First-principles data

We ran vdW-DF2 on the point defect Si(Al) in In₂CrAlO₆ in R3 (1 out of 4) (remark: doubtful: it includes the strain energy of another functional's geometry) and found that its substitution energy E_sub is 3.27 eV.

When the point defect Te(Mo) in rocksaline MgMoN₂ (1 out of 8) is calculated with r2SCAN, the substitution energy E_sub is 8.47 eV.

We ran WC on the point defect Pt(Cu) in TiCu₂Al in P6₃/mmc (1 out of 16) (remark: doubtful: it includes the strain energy of another functional's geometry) and found that its substitution energy E_sub is -1.49 eV.

When Cl substituting for S (site 1 of 3) in NbW3S3Se5 in P3m1 (1 in 9) is calculated with PET-OMat-S (machine-learned potential) (remark: doubtful: it includes the strain energy of another functional's geometry), the substitution energy E_sub is 0.78 eV.

When the point defect Nb(Zr) in Ba₂ZrTiO₆ in P4mm (1 out of 4) is calculated with PBEsol, the substitution energy E_sub is 2.13 eV.

When the point defect F(O) in LaLuCu₂O₂Se₂ in P4mm (1 out of 8) is calculated with SevenNet-l3i5 (machine-learned potential), the substitution energy E_sub is -0.37 eV.

We ran r2SCAN on the point defect Pb(Bi) (12-fold site) in Ba₂GaBi₅ in I4mm (1 out of 20) (remark: doubtful: it includes the strain energy of another functional's geometry) and found that its substitution energy E_sub is -0.30 eV.

We ran optB88-vdW on the point defect Na(Pb) (next to 6 Te) in Pb₇S₂Te₅ in P1̄ (1 out of 14) (remark: doubtful: it includes the strain energy of another functional's geometry) and found that its substitution energy E_sub is -0.41 eV.

When the point defect Be(Si) (site 1 of 2) in kyanite (Al₂SiO₅) (1 out of 4) is calculated with r2SCAN, the substitution energy E_sub is 6.22 eV.

We ran SevenNet-0 (machine-learned potential) on Y substituting for Sr (9-fold site) in Sr5Ag2Zn in Fmmm (1 in 20) and found that its substitution energy E_sub is 0.39 eV.

When Pb substituting for Si in NpNi2Si2 in I4/mmm (1 in 16) is calculated with MS-B86bl (remark: doubtful: it includes the strain energy of another functional's geometry), the substitution energy E_sub is 2.18 eV.

When the point defect Sb(In) (site 3 of 3) in Pt₃In₂ in P6₃/mmc (1 out of 16) is calculated with PBEsol, the substitution energy E_sub is 0.53 eV.

When S substituting for O (next to 2 Bi and 1 In) in InBiO4 in Cmmm (1 in 16) is calculated with MACE-MPA-0 (machine-learned potential), the substitution energy E_sub is 2.49 eV.

We ran HSE06 on the point defect Al(Si) in MgLaRhSi₂ in I4̄m2 (1 out of 10) and found that its substitution energy E_sub is 0.86 eV.

When the point defect N(S) in RbTlS in P3m1 (1 out of 9) is calculated with HSE06, the substitution energy E_sub is 4.62 eV.

We ran MACE-MPA-0 (machine-learned potential) on Y substituting for Sc in Sc4C3 in I-43d (1 in 32) and found that its substitution energy E_sub is 0.61 eV.

We ran r²SCAN-L on the point defect Cd(Ag) (site 2 of 5) in Pd₄Ag₅Sn₃ in P3m1 (1 out of 20) (remark: doubtful: it includes the strain energy of another functional's geometry) and found that its substitution energy E_sub is -0.07 eV.

We ran PET-OMat-S (machine-learned potential) on the point defect Ag(Cu) (site 1 of 2) in permingeatite (Cu₃SbSe₄) (1 out of 12) and found that its substitution energy E_sub is 0.22 eV.

We ran MACE-MPA-0 (machine-learned potential) on the point defect Nb(Cr) in Cr₃Si in Pm3̄n (1 out of 24) and found that its substitution energy E_sub is 0.53 eV.

We ran HSE06 on the point defect Mo(Ti) in Ti₂GaC MAX phase in P6₃/mmc (1 out of 16) and found that its substitution energy E_sub is 0.88 eV.

When Zr substituting for Pt in orthorhombic PtSi in Pnma (1 in 16) is calculated with HSE06, the substitution energy E_sub is 1.09 eV.

We ran HSE06 on the point defect Pb(In) in AuCu₃In in C2/c (1 out of 6) (remark: doubtful: it includes the strain energy of another functional's geometry) and found that its substitution energy E_sub is 0.91 eV.

We ran r2SCAN on the point defect W(Nb) in NbCo₄Ni in F4̄3m (1 out of 4) and found that its substitution energy E_sub is 1.05 eV.

When the point defect S(P) (site 1 of 2) in AlB₃P₂As₂ in P3m1 (1 out of 8) is calculated with PET-OMat-S (machine-learned potential), the substitution energy E_sub is 1.51 eV.